DFT-r2SCAN run on self-trapped-hole peroxide center with net charge +2 in amorphous Ga-Zn mixed oxide ([Ga]:[Zn] = 5:1), charge +2, as a peroxide ion, with O bonded to Ga at 1.90 Å, Ga at 2.10 Å, and O bonded to Ga at 1.98 Å, Ga at 2.01 Å (remark: a learned potential made the glass) finished: oxygen–oxygen bond length = 1.480 Å, largest harmonic vibrational wavenumber with only the defect atoms free to move = 864 1/cm, average Bader effective charge of the O in question = -0.70 e
DFT-r2SCAN run on an interstitial O2 molecule in amorphous In-Ga oxide (In:Ga = 2:1), charge -1, as a superoxide ion, with O bonded to Ga at 2.15 Å, In at 2.27 Å, and O bonded to In at 2.42 Å (remark: a learned potential made the glass) finished: oxygen–oxygen bond length = 1.328 Å, largest harmonic vibrational wavenumber with only the defect atoms free to move = 1137 1/cm, average Bader effective charge of the O in question = -0.43 e
DFT-r2SCAN run on oxygen interstitial defect in a-In-Ga-O, In/Ga = 3/1, charge 0, as a peroxide ion, with O bonded to In at 2.09 Å, In at 2.23 Å, and O bonded to In at 2.20 Å, In at 2.22 Å (remark: a learned potential made the glass) finished: oxygen–oxygen bond length = 1.460 Å, largest harmonic vibrational wavenumber with only the defect atoms free to move = 929 1/cm, average Bader effective charge of the O in question = -0.70 e
DFT-r2SCAN run on an interstitial O2 molecule in amorphous In-Zn oxide (In:Zn = 1:2), charge -2, as a peroxide ion, with O bonded to Zn at 2.03 Å, In at 2.12 Å, and O bonded to Zn at 2.06 Å, Zn at 2.09 Å, In at 2.24 Å (remark: a learned potential made the glass; in a larger cell the conduction band may take its electrons) finished: oxygen–oxygen bond length = 1.448 Å, largest harmonic vibrational wavenumber with only the defect atoms free to move = 944 1/cm, average Bader effective charge of the O in question = -0.69 e
DFT-r2SCAN run on oxygen interstitial defect in a-In-Ga-O, In/Ga = 1/5, charge 0, as a peroxide ion, with O bonded to Ga at 1.96 Å, Ga at 1.98 Å, and O bonded to In at 2.06 Å, In at 2.26 Å (remark: a learned potential made the glass) finished: oxygen–oxygen bond length = 1.447 Å, largest harmonic vibrational wavenumber with only the defect atoms free to move = 974 1/cm, average Bader effective charge of the O in question = -0.71 e
DFT-r2SCAN run on O₂ molecule at an interstitial site in amorphous InGaZnO with an In:Ga:Zn ratio of 1:3:6, charge 0, as a triplet O2 molecule, with O bonded to no metal, and O bonded to no metal (remark: a learned potential made the glass) finished: oxygen–oxygen bond length = 1.205 Å, largest harmonic vibrational wavenumber with only the defect atoms free to move = 1603 1/cm, average Bader effective charge of the O in question = -0.03 e
DFT-r2SCAN run on peroxide center from intrinsic hole trapping (q = +2) in InGaZnO₄ quenched to the amorphous state at 270 K/ps, charge +2, as a peroxide ion, with O bonded to In at 2.18 Å, In at 2.27 Å, and O bonded to Zn at 2.00 Å, Zn at 2.02 Å, Zn at 2.03 Å (remark: a learned potential made the glass; the holes would rather be in the valence band) finished: oxygen–oxygen bond length = 1.492 Å, largest harmonic vibrational wavenumber with only the defect atoms free to move = 832 1/cm, average Bader effective charge of the O in question = -0.69 e
DFT-r2SCAN run on molecular O₂ interstitial defect in amorphous InGaO (In/Ga = 1/1), charge -2, as a peroxide ion, with O bonded to Ga at 2.04 Å, In at 2.13 Å, and O bonded to Ga at 1.96 Å, In at 2.24 Å (remark: a learned potential made the glass) finished: oxygen–oxygen bond length = 1.462 Å, largest harmonic vibrational wavenumber with only the defect atoms free to move = 917 1/cm, average Bader effective charge of the O in question = -0.70 e
DFT-r2SCAN run on molecular O₂ interstitial defect in amorphous InZnO (In/Zn = 1/1), charge -1, as a superoxide ion, with O bonded to In at 2.54 Å, In at 2.56 Å, and O bonded to In at 2.33 Å, In at 2.35 Å (remark: a learned potential made the glass) finished: oxygen–oxygen bond length = 1.338 Å, largest harmonic vibrational wavenumber with only the defect atoms free to move = 1116 1/cm, average Bader effective charge of the O in question = -0.43 e
DFT-r2SCAN run on molecular O₂ interstitial defect in amorphous GaZnO (Ga/Zn = 1/5), charge 0, as a triplet O2 molecule, with O bonded to no metal, and O bonded to Zn at 2.46 Å (remark: a learned potential made the glass) finished: oxygen–oxygen bond length = 1.213 Å, largest harmonic vibrational wavenumber with only the defect atoms free to move = 1506 1/cm, average Bader effective charge of the O in question = -0.07 e
DFT-r2SCAN run on molecular O₂ interstitial defect in amorphous InZnO (In/Zn = 5/1), charge -1, as a superoxide ion, with O bonded to Zn at 2.06 Å, and O bonded to Zn at 2.09 Å, In at 2.37 Å (remark: a learned potential made the glass) finished: oxygen–oxygen bond length = 1.328 Å, largest harmonic vibrational wavenumber with only the defect atoms free to move = 1164 1/cm, average Bader effective charge of the O in question = -0.40 e
DFT-r2SCAN run on O₂ molecule at an interstitial site in amorphous InGaZnO with an In:Ga:Zn ratio of 2:1:2, charge -2, as a peroxide ion, with O bonded to Ga at 2.01 Å, Zn at 2.14 Å, and O bonded to Ga at 2.04 Å, In at 2.17 Å (remark: a learned potential made the glass) finished: oxygen–oxygen bond length = 1.462 Å, largest harmonic vibrational wavenumber with only the defect atoms free to move = 922 1/cm, average Bader effective charge of the O in question = -0.71 e
DFT-r2SCAN run on O₂ molecule at an interstitial site in amorphous InGaZnO with an In:Ga:Zn ratio of 2:1:1, charge 0, as a triplet O2 molecule, with O bonded to In at 2.54 Å, In at 2.57 Å, and O bonded to no metal (remark: a learned potential made the glass) finished: oxygen–oxygen bond length = 1.215 Å, largest harmonic vibrational wavenumber with only the defect atoms free to move = 1466 1/cm, average Bader effective charge of the O in question = -0.09 e
DFT-r2SCAN run on O₂ molecule at an interstitial site in amorphous InGaZnO with an In:Ga:Zn ratio of 5:1:6, charge -2, as a peroxide ion, with O bonded to Zn at 2.04 Å, In at 2.28 Å, and O bonded to Zn at 1.97 Å, In at 2.51 Å (remark: a learned potential made the glass; in a larger cell the conduction band may take its electrons) finished: oxygen–oxygen bond length = 1.491 Å, largest harmonic vibrational wavenumber with only the defect atoms free to move = 858 1/cm, average Bader effective charge of the O in question = -0.71 e
DFT-r2SCAN run on defect of charge +2 consisting of holes self-trapped as a peroxide in an amorphous oxide of indium, gallium and zinc in the atomic ratio 5:1:3, charge +2, as a peroxide ion, with O bonded to Zn at 2.15 Å, In at 2.29 Å, In at 2.48 Å, and O bonded to In at 2.20 Å, In at 2.35 Å, Zn at 2.35 Å (remark: a learned potential made the glass) finished: oxygen–oxygen bond length = 1.510 Å, largest harmonic vibrational wavenumber with only the defect atoms free to move = 811 1/cm, average Bader effective charge of the O in question = -0.71 e
DFT-r2SCAN run on oxygen interstitial defect in a-In-Zn-O, In/Zn = 1/3, charge 0, as a peroxide ion, with O bonded to Zn at 2.08 Å, In at 2.27 Å, and O bonded to Zn at 2.02 Å, Zn at 2.02 Å, Zn at 2.05 Å (remark: a learned potential made the glass) finished: oxygen–oxygen bond length = 1.489 Å, largest harmonic vibrational wavenumber with only the defect atoms free to move = 852 1/cm, average Bader effective charge of the O in question = -0.72 e